Simulation summary

Within DFT-PBE, Ga$_{5}$AlN$_{6}$ [Cm] (+1.5% equibiaxial strain in (001)) is found to have an average electron effective mass of 0.17 mₑ.
LaYSc2O6 [Cm] (+2% biaxial strain in the (001) plane, other dimensions held) was studied in SevenNet-0 (machine-learned potential), where its strain energy per atom equals 7.229 meV/atom and its ⟨σ$_{∥}$⟩ (tension positive) equals 4.050 GPa.
Within DFT-r2SCAN, a sheet of PbO (+1% biaxial strain in its plane) is found to have an ionization potential of 4.78 eV.
In$_{2}$AlAsSb$_{2}$ [P3m1] (+3% biaxial strain parallel to (0001), zero out-of-plane strain) was studied in DFT-r2SCAN, where its strain energy per atom equals 20.14 meV/atom and its ⟨σ$_{∥}$⟩ (tension positive) equals 3.230 GPa.
Within DFT-r2SCAN, TiSi3O8 [P3m1] (+4.5% biaxial strain in the (10-10) plane) (remark: doubtful) is found to have an average electron effective mass of 6.18 mₑ.
MnPt$_{5}$Ni$_{6}$ [P4/mmm] was studied in DFT-r2SCAN, where its E$_{form}$ equals -0.15 eV/atom.
HAlSe$_{2}$ [Pnma] was studied in DFT-PBE, where its theoretical direct band gap equals 2.093 eV.
Au$_{2}$Ag$_{3}$Pd$_{3}$ [P4mm] was studied in EAM (force field), where its lowest q = 0 optical phonon frequency ν$_{opt}$ (minus sign if imaginary) equals 70.10 cm-1.
MgCdSn$_{2}$O$_{6}$ [Cm] was studied in PBE0, where its theoretical direct band gap equals 3.419 eV.
Within MACE-MPA-0 (machine-learned potential), Ni$_{4}$Ag$_{3}$In$_{3}$ [P2/m] is found to have a shear modulus (VRH average) of 22.50 GPa and a VRH Young's modulus of 62.15 GPa.
A 2D form of GeSb$_{2}$Se$_{2}$Te$_{2}$ (isotropic in-plane strain of +0.75%) was studied in RPBE, where its theoretical direct band gap equals 0.605 eV.
Sn$_{2}$CuO$_{3}$ [P4/nmm] was studied in DFT (LDA), where its density of states within about 0.4 eV of the Fermi energy equals 0.222 states/eV per atom.